First-principles data

Compound; System; Method; Remark; Result
a parallel bilayer of BN sliding from Ab Bc to Ab Ca stacking; under a vertical pressure of 0.5 GPa, sites lettered from the bottom, anions in capitals; rev-vdW-DF2; "not checked against measurements; sensitive to the choice of valence shells"; "activation energy for interlayer sliding 4.83 meV per unit cell; barrier height per unit area along the sliding path 0.886 meV/Å^2; critical shear stress for interlayer sliding 304 MPa"
amorphous InZnO_x (In/Zn = 2/1); "O atom (bonded to 3 In and 1 Zn; 2.89 Å from the defect) at interstitial H (charge -1; as H on metal; nearest metals In at 1.9 Å, In at 2.1 Å, In at 3.6 Å, In at 3.7 Å and In at 3.8 Å)"; r²SCAN; "not checked against measurements; a learned potential made the glass; usually not the lowest form at this charge; without the cell's charged background, about 0.2 eV higher per unit of positive charge; with the core hole its sign may differ"; "initial-state ΔBE(O 1s) vs. the O mean in the defect-free film 0.22 eV; initial-state ΔBE(O 1s) vs. the same atom without the defect -0.02 eV"
Ru(cymene)(chd) adsorbed on Ru(0001) precovered with 10.1 H per nm²; 1.59 nm² cell, chd: 1,3-cyclohexadiene, cymene: p-cymene; rev-vdW-DF2; "this method missed its lab check on clean surfaces; the search may have missed a lower arrangement of the layer"; "adsorption energy E_ads (negative = bound) -1.41 eV; shift in adsorption energy vs. the clean surface (positive if weaker) 0.43 eV"
6-atom Pt cluster on the TiN(111) surface terminated with a monolayer of NH substituting for the next N layer; lowest-lying isomer found, unreacted with the support; RPBE; "the same calculation in r2SCAN+rVV10 missed its lab check; a lower flat form between the capping groups may have been missed; a larger cell may hold a lower, longer shape; an idealized termination"; "formation energy per metal atom (reference: bulk metal) 1.71 eV; cluster binding energy per atom with respect to atoms in vacuum (> 0 if bound) 3.12 eV"